Computed values

Within DFT-r2SCAN, low-temperature phase manganese bismuth (P6_3/mmc) is found to have a lead of the lowest order, collinear or not, over parallel spins of 0.0 meV per magnetic atom.

orthorhombic W3OsB2 (Fmm2) was studied in DFT-r2SCAN, where its formation energy equals -0.20 eV/atom.